DFT results

Compound, Symmetry, System, Functional, Remark, Surface energy per unit area [J m⁻²]
HfZr2TiN4, P4mm, "(110) surface, 4.5 Å film", hybrid DFT (HSE06), doubtful: it includes the strain energy of another functional's geometry, 1.52
orthorhombic ZrPtGe (001) surface, Pnma, 7.7 Å thin film, hybrid DFT (HSE06), doubtful: it includes the strain energy of another functional's geometry, 2.34